{"formula": "Ba2CaV2Si4O14", "sg": "P1, No. 1", "xc": "r²SCAN+U", "Pugh's ductility index (B/G)": 1.97, "longitudinal elastic wave velocity (vl) [km s⁻¹]": 5.71, "transverse sound velocity [km s⁻¹]": 3.14, "average speed of sound [km s⁻¹]": 3.50, "Debye temp. [K]": 435, "minimum lattice thermal conductivity [W/m-K]": 1.2}